| Compound | Symmetry | Case | Functional | Result | measured |
|---|---|---|---|---|---|
| AuCu3-type ThSn3 | - | - | r2SCAN meta-GGA | lattice parameter a 4.742 Å; density ρ 9.157 g/cm³; ⟨d_NN⟩ 3.353 Å; average distance from Sn to its 12 nearest neighbors 3.353 Å | a = 4.719 Å (L1_2), density 9.3 g/cm³ (L12, 298 K, X-ray powder diffraction) |
| PbI2 | - | two-dimensional (2D) nanosheet | PBE+D3(BJ) | lattice parameter a 4.545 Å; ⟨d_NN⟩ 3.244 Å; vertical height h between the lowest and highest atoms 3.813 Å | - |
| TlGaSeTe | - | two-dimensional (2D) nanosheet, bilayer, 180° twist, Te above a hollow site | PBE+D3(BJ) | lattice parameter a 4.080 Å; ⟨d_NN⟩ 2.659 Å; vertical height h between the lowest and highest atoms 13.46 Å; vertical separation of the two layer centers 8.179 Å | - |
| SnSe2 | I-42d | - | DFT (PBEsol) | lattice parameter a 5.795 Å; lattice constant c 10.77 Å; density ρ 5.080 g/cm³; ⟨d_NN⟩ 2.552 Å; average distance from Sn to its 4 nearest neighbors 2.552 Å | SnSe2 (trigonal, P-3m1): density 6.01 g/cm³ |
| WSeTe | - | sheet, two layers, turned 180°, Se over Te | rVV10 | lattice parameter a 3.468 Å; ⟨d_NN⟩ 2.645 Å; vertical height h between the lowest and highest atoms 10.93 Å; vertical separation of the two layer centers 7.400 Å | - |
| FeNiB2 | Amm2, #38 | - | DFT-LDA | lattice parameter a 3.002 Å; unit-cell parameter b 2.807 Å; lattice constant c 7.183 Å; density ρ 7.473 g/cm³; ⟨d_NN⟩ 1.940 Å; average distance from Fe to its 7 nearest neighbors 2.092 Å | - |
| InPN2 | - | two-dimensional (2D) nanosheet, bilayer, 180° twist, N above a hollow site | PBE+D3(BJ) | lattice parameter a 2.989 Å; ⟨d_NN⟩ 1.812 Å; vertical height h between the lowest and highest atoms 10.95 Å; vertical separation of the two layer centers 7.220 Å | - |
| WSe2 | - | two-dimensional (2D) nanosheet, bilayer, parallel stacking, Se above a hollow site | rev-vdW-DF2 | lattice parameter a 3.301 Å; ⟨d_NN⟩ 2.543 Å; vertical height h between the lowest and highest atoms 9.957 Å; vertical separation of the two layer centers 6.590 Å | - |
| NbMoS4 | Cm, #8 | - | r2SCAN+D3(BJ) | lattice parameter a 12.14 Å; unit-cell parameter b 3.260 Å; lattice constant c 5.656 Å; density ρ 4.763 g/cm³; ⟨d_NN⟩ 2.418 Å; lattice angle β of the conventional cell 99.01 ° | - |
| Ta2NbN3 | P-62m, #189 | - | DFT (PBEsol) | lattice parameter a 5.071 Å; lattice constant c 2.866 Å; density ρ 12.93 g/cm³; ⟨d_NN⟩ 2.212 Å; average distance from N to its 6 nearest neighbors 2.216 Å | - |
| Hf2N | P4_2/mnm, #136 | - | DFT (PBE) | lattice parameter a 5.343 Å; lattice constant c 3.254 Å; density ρ 13.26 g/cm³; ⟨d_NN⟩ 2.232 Å; average distance from N to its 6 nearest neighbors 2.240 Å | - |
| ordered In0.5Ga0.5P0.5As0.5 | Pmm2, #25 | - | DFT (PBE) | lattice parameter a 4.111 Å; unit-cell parameter b 4.138 Å; lattice constant c 5.880 Å; density ρ 4.821 g/cm³; ⟨d_NN⟩ 2.486 Å; average distance from As to its 4 nearest neighbors 2.565 Å | - |
| cubic BaSnO3 | - | - | DFT (PBE) | lattice parameter a 4.174 Å; density ρ 6.940 g/cm³; ⟨d_NN⟩ 2.260 Å; average distance from Ba to its 12 nearest neighbors 2.952 Å | a = 4.119 Å (cubic perovskite), density 7.24 g/cm³ |
| C | - | two-dimensional (2D) nanosheet, bilayer, 0° twist, C atop C | rev-vdW-DF2 | lattice parameter a 2.468 Å; ⟨d_NN⟩ 1.425 Å; vertical height h between the lowest and highest atoms 3.574 Å; vertical separation of the two layer centers 3.574 Å | - |
| ScBiSe2Te | - | sheet | PBE+D3(BJ) | lattice parameter a 4.046 Å; ⟨d_NN⟩ 2.827 Å; vertical height h between the lowest and highest atoms 6.777 Å | - |
| Bi2Te2S | - | two-dimensional (2D) nanosheet, bilayer, 0° twist, Te atop S | r2SCAN+D3(BJ) | lattice parameter a 4.248 Å; ⟨d_NN⟩ 3.016 Å; vertical height h between the lowest and highest atoms 17.22 Å; vertical separation of the two layer centers 10.19 Å | - |
| GeSb2Se4 | - | two-dimensional (2D) nanosheet, bilayer, 180° twist, Se on top of Sb | rev-vdW-DF2 | lattice parameter a 3.998 Å; ⟨d_NN⟩ 2.787 Å; vertical height h between the lowest and highest atoms 23.76 Å; vertical separation of the two layer centers 13.26 Å | - |
| TaSTe | - | two-dimensional (2D) nanosheet | PBE+D3(BJ) | lattice parameter a 3.495 Å; ⟨d_NN⟩ 2.578 Å; vertical height h between the lowest and highest atoms 3.362 Å | - |
| ordered In0.5Ga0.5S | - | two-dimensional (2D) nanosheet, bilayer, 0° twist, S atop In | PBE+D3(BJ) | lattice parameter a 3.729 Å; ⟨d_NN⟩ 2.446 Å; vertical height h between the lowest and highest atoms 12.84 Å; vertical separation of the two layer centers 7.896 Å | - |
| InSe | - | sheet, two layers, parallel, Se over In | PBE+D3(BJ) | lattice parameter a 4.018 Å; ⟨d_NN⟩ 2.656 Å; vertical height h between the lowest and highest atoms 13.70 Å; vertical separation of the two layer centers 8.326 Å | - |
| ordered Zr0.5Ti0.5Si | Pmn2_1, #31 | - | DFT (PBE) | lattice parameter a 3.728 Å; unit-cell parameter b 6.772 Å; lattice constant c 5.184 Å; density ρ 4.956 g/cm³; ⟨d_NN⟩ 2.545 Å; average distance from Si to its 9 nearest neighbors 2.655 Å | - |
| CoO2 | - | sheet, two layers, parallel, O over Co | r2SCAN+D3(BJ) | lattice parameter a 2.778 Å; ⟨d_NN⟩ 1.857 Å; vertical height h between the lowest and highest atoms 6.300 Å; vertical separation of the two layer centers 4.429 Å | - |
| wurtzite HgSe | P6_3mc, #186 | - | r2SCAN meta-GGA | lattice parameter a 4.378 Å; lattice constant c 7.163 Å; density ρ 7.808 g/cm³; ⟨d_NN⟩ 2.680 Å; average distance from Se to its 4 nearest neighbors 2.683 Å | HgSe (sphalerite, F-43m): density 8.25 g/cm³ |
| Al2O3 | Cmc2_1, #36 | - | DFT (PBEsol) | lattice parameter a 9.720 Å; unit-cell parameter b 5.531 Å; lattice constant c 4.942 Å; density ρ 2.549 g/cm³; ⟨d_NN⟩ 1.730 Å; average distance from Al to its 4 nearest neighbors 1.771 Å | Al2O3 (phase not stated): density 3980 kg/m³ (ceramic, 99.5% Al2O3) |